Computed values

r2SCAN predicts that Gd$_2$CN$_2$O$_2$ in P$\bar{3}$m1 (under biaxial strain of -1.6% in the (0001) plane) has a maximum spin magnetic moment on a single atom of 6.752 μB, a total energy per atom referenced to zero strain of 5.481 meV per atom and an average in-plane stress (σ$_{xx}$ + σ$_{yy}$)/2 (tensile > 0) of -3.541 GPa.